Calculated properties

- Mn3 Nb2 Pt1 (P63/mmc): r2SCAN meta-GGA mean Bader basin volume V_Bader of Nb 15.8 Å^3, mean Bader basin volume V_Bader of Mn 12.8 Å^3, mean Bader basin volume V_Bader of Pt 21.3 Å^3
- F8 Rb2 Xe1 (Imm2): r2SCAN meta-GGA mean Bader basin volume V_Bader of Rb 26.6 Å^3, mean Bader basin volume V_Bader of Xe 10.6 Å^3, mean Bader basin volume V_Bader of F 15.4 Å^3
- Br4 Ga1 Na3 (Cmmm): r2SCAN+rVV10 mean Bader basin volume V_Bader of Na 9.7 Å^3, mean Bader basin volume V_Bader of Ga 23.0 Å^3, mean Bader basin volume V_Bader of Br 40.9 Å^3
- Ba1 Cl8 Rb6 (Fm-3m): r2SCAN+rVV10 mean Bader basin volume V_Bader of Rb 29.0 Å^3, mean Bader basin volume V_Bader of Ba 26.9 Å^3, mean Bader basin volume V_Bader of Cl 39.2 Å^3
- ScMn6AlGe5 (P-6m2): r2SCAN meta-GGA mean Bader basin volume V_Bader of Sc 11.2 Å^3, mean Bader basin volume V_Bader of Mn 12.6 Å^3, mean Bader basin volume V_Bader of Al 10.6 Å^3, mean Bader basin volume V_Bader of Ge 18.6 Å^3
- Hf4GaGe7 (I-4m2): r2SCAN meta-GGA mean Bader basin volume V_Bader of Hf 14.3 Å^3, mean Bader basin volume V_Bader of Ga 16.7 Å^3, mean Bader basin volume V_Bader of Ge 19.7 Å^3
- Br6 Co1 Sn2 (C2/c): r2SCAN+U+rVV10 mean Bader basin volume V_Bader of Co 14.4 Å^3, mean Bader basin volume V_Bader of Sn 24.8 Å^3, mean Bader basin volume V_Bader of Br 38.3 Å^3
- In2 Pt5 Rh1 (Pbam): r2SCAN meta-GGA mean Bader basin volume V_Bader of Rh 15.2 Å^3, mean Bader basin volume V_Bader of Pt 17.4 Å^3, mean Bader basin volume V_Bader of In 12.8 Å^3